[DFT-PBEsol] monoclinic calcium magnesium tungstate [P2₁/c]: ΔE_mix vs. P21/c Ca₃WO₆ and P21/c Mg₃WO₆ = -63.08 meV atom⁻¹